[r2SCAN] B_Si at the (211) twin boundary in C11b WSi2, A = 0.85 nm² per solute (remark: not checked against measurements): free-surface segregation energy from a substitutional site in bulk WSi2 (negative if bound) (solute at its most stable site on either fracture surface) = -0.20 eV
[r2SCAN] Ru substituting for W at the coincidence interface of tetragonal WSi2(110) with Si-terminated 3C-SiC(111), one solute atom per 0.71 nm², matched at 4:9 surface cells, rotated by 0.2°, SiC strained by -1.7% and -2.5% (remark: not checked against measurements; an idealized interface, with no sites tried inside the SiC; includes a transfer of charge that parted faces wouldn't have): free-surface segregation energy from a substitutional site in bulk WSi2 (negative if bound) (solute on the SiC fracture surface) = 0.77 eV